First-principles data

Within PET-OMat-S (machine-learned potential), cubic Br6KRbRe [F-43m, no. 216] (remark: not the ground state; doubtful: the cell and its end members may not have kept one structure) is found to have an energy of mixing from Rb2ReBr6 and K2ReBr6 in the Fm-3m structure of 0.510 meV/atom.